{"compound": "adsorbed layer of O atoms on Si-terminated Mo₅Si₃(110)", "system": "cell cross-section 1.01 nm^2", "method": "r2SCAN+rVV10//rev-vdW-DF2", "remark": "not checked against measurements; the surface itself rearranges", "integral formation energy per adsorbate at 19.9 nm⁻², referred to gaseous O₂ [eV]": -3.56}
{"compound": "B adlayer on the Ni(111) surface", "system": "cell cross-section 0.85 nm^2", "method": "r2SCAN+rVV10//rev-vdW-DF2", "remark": "not checked against measurements; lies above a mixture of thinner and denser layers in rev-vdW-DF2", "adsorbate formation energy averaged over the layer, 16.5 nm⁻², with chemical potentials set by BH₃(g) and H₂(g) [eV]": -1.12, "adsorbate formation energy averaged over the layer, 18.9 nm⁻², with chemical potentials set by BH₃(g) and H₂(g) [eV]": -1.12}
{"compound": "C5H5 adsorbed on Rh(211)", "system": "cell cross-section 1.78 nm^2", "method": "r2SCAN+rVV10//rev-vdW-DF2", "remark": "not checked against measurements; a forced packing, past saturation; the slab's lower magnetic state isn't used", "adsorbate formation energy averaged over the layer, 5.1 nm⁻², with chemical potentials set by CH₄(g) and H₂(g) [eV]": 5.60}
{"compound": "F adlayer on the Ru(0001) surface", "system": "cell cross-section 1.02 nm^2", "method": "rev-vdW-DF2", "remark": "a forced packing, past saturation", "integral formation energy per adsorbate at 23.6 nm⁻², referred to gaseous F₂ [eV]": -1.54}
{"compound": "adlayer of Cp on Al/Ni-terminated NiAl(110)", "system": "cell cross-section 1.64 nm^2", "method": "optB88-vdW//rev-vdW-DF2", "remark": "not checked against measurements", "adsorbate formation energy averaged over the layer, 0.6 nm⁻², with chemical potentials set by CH₄(g) and H₂(g) [eV]": 5.49, "adsorbate formation energy averaged over the layer, 1.2 nm⁻², with chemical potentials set by CH₄(g) and H₂(g) [eV]": 5.53, "adsorbate formation energy averaged over the layer, 1.8 nm⁻², with chemical potentials set by CH₄(g) and H₂(g) [eV]": 5.53, "adsorbate formation energy averaged over the layer, 2.4 nm⁻², with chemical potentials set by CH₄(g) and H₂(g) [eV]": 5.54, "adsorbate formation energy averaged over the layer, 3.0 nm⁻², with chemical potentials set by CH₄(g) and H₂(g) [eV]": 5.63, "adsorbate formation energy averaged over the layer, 4.3 nm⁻², with chemical potentials set by CH₄(g) and H₂(g) [eV]": 5.74}
{"compound": "Al adlayer on the Co(0001) surface", "system": "cell cross-section 0.85 nm^2", "method": "rev-vdW-DF2", "remark": "not checked against measurements; lies above a mixture of thinner and denser layers in rev-vdW-DF2", "mean formation energy per adsorbate under Al-rich conditions (μ_Al of the bulk solid) at 4.7 nm⁻² [eV]": -0.55, "mean formation energy per adsorbate under Al-rich conditions (μ_Al of the bulk solid) at 7.1 nm⁻² [eV]": -0.68, "mean formation energy per adsorbate under Al-rich conditions (μ_Al of the bulk solid) at 16.5 nm⁻² [eV]": -0.51}
{"compound": "adsorbed layer of Mo atoms on Si-terminated Mo₃Si(110)", "system": "cell cross-section 1.35 nm^2", "method": "RPBE//rev-vdW-DF2", "remark": "not checked against measurements; lies above a mixture of thinner and denser layers in rev-vdW-DF2", "mean formation energy per adsorbate under Mo-rich conditions (μ_Mo of the bulk solid) at 3.0 nm⁻² [eV]": 0.74, "mean formation energy per adsorbate under Mo-rich conditions (μ_Mo of the bulk solid) at 5.9 nm⁻² [eV]": 0.61, "mean formation energy per adsorbate under Mo-rich conditions (μ_Mo of the bulk solid) at 8.9 nm⁻² [eV]": 0.60, "mean formation energy per adsorbate under Mo-rich conditions (μ_Mo of the bulk solid) at 10.3 nm⁻² [eV]": 0.57, "mean formation energy per adsorbate under Mo-rich conditions (μ_Mo of the bulk solid) at 11.8 nm⁻² [eV]": 0.53, "mean formation energy per adsorbate under Mo-rich conditions (μ_Mo of the bulk solid) at 13.3 nm⁻² [eV]": 0.51}
{"compound": "SiF adlayer on the Si-terminated CoSi₂ (111) facet", "system": "cell cross-section 1.12 nm^2", "method": "rev-vdW-DF2", "remark": "not checked against measurements", "mean energy of formation per adspecies at a surface density of 0.9 nm⁻², relative to HF(g), SiH₄(g) and H₂(g) [eV]": -1.73, "mean energy of formation per adspecies at a surface density of 3.6 nm⁻², relative to HF(g), SiH₄(g) and H₂(g) [eV]": -1.77, "mean energy of formation per adspecies at a surface density of 5.4 nm⁻², relative to HF(g), SiH₄(g) and H₂(g) [eV]": -1.74, "mean energy of formation per adspecies at a surface density of 8.1 nm⁻², relative to HF(g), SiH₄(g) and H₂(g) [eV]": -1.70, "mean energy of formation per adspecies at a surface density of 9.0 nm⁻², relative to HF(g), SiH₄(g) and H₂(g) [eV]": -1.61, "mean energy of formation per adspecies at a surface density of 9.9 nm⁻², relative to HF(g), SiH₄(g) and H₂(g) [eV]": -1.52}
{"compound": "OH adsorbed on PtSi(011) with Si termination (axes b < a < c)", "system": "cell cross-section 1.58 nm^2", "method": "rev-vdW-DF2", "remark": "not checked against measurements; the surface itself rearranges; at best metastable in rev-vdW-DF2; may be far too high, as forms that rebuild the surface were set aside", "adsorbate formation energy averaged over the layer, 12.7 nm⁻², with chemical potentials set by H₂O(g) and H₂(g) [eV]": -0.83}
{"compound": "overlayer of SiF on Si-terminated MnP-type RhSi(011) (axes b < a < c)", "system": "cell cross-section 1.58 nm^2", "method": "rev-vdW-DF2", "remark": "not checked against measurements", "mean energy of formation per adspecies at a surface density of 0.6 nm⁻², relative to HF(g), SiH₄(g) and H₂(g) [eV]": -1.85, "mean energy of formation per adspecies at a surface density of 2.5 nm⁻², relative to HF(g), SiH₄(g) and H₂(g) [eV]": -2.11, "mean energy of formation per adspecies at a surface density of 5.1 nm⁻², relative to HF(g), SiH₄(g) and H₂(g) [eV]": -2.02, "mean energy of formation per adspecies at a surface density of 7.6 nm⁻², relative to HF(g), SiH₄(g) and H₂(g) [eV]": -1.82, "mean energy of formation per adspecies at a surface density of 10.1 nm⁻², relative to HF(g), SiH₄(g) and H₂(g) [eV]": -1.61}
{"compound": "HCOO on W(110)", "system": "cell cross-section 1.14 nm^2", "method": "rev-vdW-DF2", "mean energy of formation per adspecies at a surface density of 0.9 nm⁻², relative to H₂O(g), CH₄(g) and H₂(g) [eV]": -0.20, "mean energy of formation per adspecies at a surface density of 7.0 nm⁻², relative to H₂O(g), CH₄(g) and H₂(g) [eV]": -0.27, "mean energy of formation per adspecies at a surface density of 7.9 nm⁻², relative to H₂O(g), CH₄(g) and H₂(g) [eV]": 0.03, "mean energy of formation per adspecies at a surface density of 8.8 nm⁻², relative to H₂O(g), CH₄(g) and H₂(g) [eV]": 0.29}
{"compound": "an adlayer of SiH on Mo(321)", "system": "1.11 nm² cell", "method": "r2SCAN+rVV10//rev-vdW-DF2", "adsorbate formation energy averaged over the layer, 11.7 nm⁻², with chemical potentials set by SiH₄(g) and H₂(g) [eV]": -1.50, "adsorbate formation energy averaged over the layer, 12.6 nm⁻², with chemical potentials set by SiH₄(g) and H₂(g) [eV]": -1.41}
{"compound": "atomic F overlayer on Si-terminated TiSi₂(111), Strukturbericht type C54", "system": "cell cross-section 1.36 nm^2", "method": "rev-vdW-DF2", "remark": "not checked against measurements; the surface itself rearranges; may be far too high, as forms that rebuild the surface were set aside", "integral formation energy per adsorbate at 15.4 nm⁻², referred to gaseous F₂ [eV]": -3.93, "integral formation energy per adsorbate at 17.6 nm⁻², referred to gaseous F₂ [eV]": -3.89}
{"compound": "adlayer of IrCp on Al/Ir-terminated IrAl(110)", "system": "cell cross-section 1.02 nm^2", "method": "rev-vdW-DF2", "remark": "not checked against measurements", "average formation energy per adsorbate at a coverage of 1.0 nm⁻², relative to bulk Ir and gas-phase CH₄ and H₂ [eV]": 5.40, "average formation energy per adsorbate at a coverage of 2.0 nm⁻², relative to bulk Ir and gas-phase CH₄ and H₂ [eV]": 5.51, "average formation energy per adsorbate at a coverage of 2.9 nm⁻², relative to bulk Ir and gas-phase CH₄ and H₂ [eV]": 5.53, "average formation energy per adsorbate at a coverage of 3.9 nm⁻², relative to bulk Ir and gas-phase CH₄ and H₂ [eV]": 5.60}
{"compound": "CN adsorbate layer on the N termination of ε-TaN(101̄1)", "system": "cell cross-section 1.12 nm^2", "method": "optB88-vdW//rev-vdW-DF2", "remark": "not checked against measurements", "mean energy of formation per adspecies at a surface density of 0.9 nm⁻², relative to CH₄(g), NH₃(g) and H₂(g) [eV]": 0.74, "mean energy of formation per adspecies at a surface density of 1.8 nm⁻², relative to CH₄(g), NH₃(g) and H₂(g) [eV]": 0.79, "mean energy of formation per adspecies at a surface density of 3.6 nm⁻², relative to CH₄(g), NH₃(g) and H₂(g) [eV]": 0.94, "mean energy of formation per adspecies at a surface density of 4.5 nm⁻², relative to CH₄(g), NH₃(g) and H₂(g) [eV]": 1.23, "mean energy of formation per adspecies at a surface density of 5.4 nm⁻², relative to CH₄(g), NH₃(g) and H₂(g) [eV]": 1.42, "mean energy of formation per adspecies at a surface density of 7.1 nm⁻², relative to CH₄(g), NH₃(g) and H₂(g) [eV]": 1.83}
{"compound": "layer of adsorbed OH on Si-terminated ZrSi₂(021) (lattice parameters c < a < b)", "system": "cell cross-section 0.92 nm^2", "method": "r2SCAN+rVV10//rev-vdW-DF2", "remark": "not checked against measurements; the surface itself rearranges; at best metastable in rev-vdW-DF2; may be far too high, as forms that rebuild the surface were set aside", "adsorbate formation energy averaged over the layer, 17.5 nm⁻², with chemical potentials set by H₂O(g) and H₂(g) [eV]": -1.10}
{"compound": "NH₂ adlayer on the Al-terminated Al₃Ti (110) facet", "system": "cell cross-section 1.4 nm^2", "method": "rev-vdW-DF2", "remark": "not checked against measurements", "adsorbate formation energy averaged over the layer, 0.7 nm⁻², with chemical potentials set by NH₃(g) and H₂(g) [eV]": -1.06, "adsorbate formation energy averaged over the layer, 2.9 nm⁻², with chemical potentials set by NH₃(g) and H₂(g) [eV]": -1.01, "adsorbate formation energy averaged over the layer, 4.3 nm⁻², with chemical potentials set by NH₃(g) and H₂(g) [eV]": -0.91, "adsorbate formation energy averaged over the layer, 5.7 nm⁻², with chemical potentials set by NH₃(g) and H₂(g) [eV]": -0.84}
{"compound": "atomic fluorine overlayer on the molybdenum/nitrogen-terminated (001) facet of beta-phase Mo₂N", "system": "cell cross-section 1.08 nm^2", "method": "rev-vdW-DF2", "remark": "not checked against measurements; lies above a mixture of thinner and denser layers in rev-vdW-DF2", "integral formation energy per adsorbate at 7.4 nm⁻², referred to gaseous F₂ [eV]": -3.97}
{"compound": "I adatom layer on RhAl(110) terminated by both Al and Rh atoms", "system": "cell cross-section 1.01 nm^2", "method": "rev-vdW-DF2", "remark": "not checked against measurements", "integral formation energy per adsorbate at 6.9 nm⁻², referred to gaseous I2 [eV]": -1.50, "integral formation energy per adsorbate at 7.9 nm⁻², referred to gaseous I2 [eV]": -1.32}
{"compound": "CH₃C adlayer on the Co/Si-terminated CoSi(100) surface", "system": "cell cross-section 1.17 nm^2", "method": "RPBE//rev-vdW-DF2", "remark": "not checked against measurements; the surface itself rearranges; lies above a mixture of thinner and denser layers in rev-vdW-DF2", "adsorbate formation energy averaged over the layer, 9.4 nm⁻², with chemical potentials set by CH₄(g) and H₂(g) [eV]": 3.45}
{"compound": "adlayer of MoCp on Si-terminated hexagonal MoSi2(10-11)", "system": "cell cross-section 1.78 nm^2", "method": "rev-vdW-DF2", "remark": "not checked against measurements; at best metastable in rev-vdW-DF2; lies above a mixture of thinner and denser layers in rev-vdW-DF2", "average formation energy per adsorbate at a coverage of 2.2 nm⁻², relative to bulk Mo and gas-phase CH₄ and H₂ [eV]": 4.43}
{"compound": "SiH adlayer on the Si-terminated TiSi(210) surface (b < c < a)", "system": "cell cross-section 0.97 nm^2", "method": "RPBE//rev-vdW-DF2", "remark": "not checked against measurements", "adsorbate formation energy averaged over the layer, 14.4 nm⁻², with chemical potentials set by SiH₄(g) and H₂(g) [eV]": 0.15, "adsorbate formation energy averaged over the layer, 15.4 nm⁻², with chemical potentials set by SiH₄(g) and H₂(g) [eV]": 0.26}
{"compound": "HCOO on Ir(211)", "system": "cell cross-section 1.09 nm^2", "method": "r2SCAN+rVV10//rev-vdW-DF2", "mean energy of formation per adspecies at a surface density of 0.9 nm⁻², relative to H₂O(g), CH₄(g) and H₂(g) [eV]": 0.46, "mean energy of formation per adspecies at a surface density of 2.7 nm⁻², relative to H₂O(g), CH₄(g) and H₂(g) [eV]": 0.47, "mean energy of formation per adspecies at a surface density of 3.7 nm⁻², relative to H₂O(g), CH₄(g) and H₂(g) [eV]": 0.65, "mean energy of formation per adspecies at a surface density of 4.6 nm⁻², relative to H₂O(g), CH₄(g) and H₂(g) [eV]": 0.75, "mean energy of formation per adspecies at a surface density of 5.5 nm⁻², relative to H₂O(g), CH₄(g) and H₂(g) [eV]": 0.81, "mean energy of formation per adspecies at a surface density of 7.3 nm⁻², relative to H₂O(g), CH₄(g) and H₂(g) [eV]": 1.19}
{"compound": "an adlayer of atomic I on Al-terminated Al3Ta(110)", "system": "1.4 nm² cell", "method": "rev-vdW-DF2", "remark": "not checked against measurements; at best metastable in rev-vdW-DF2", "integral formation energy per adsorbate at 7.2 nm⁻², referred to gaseous I2 [eV]": -1.33}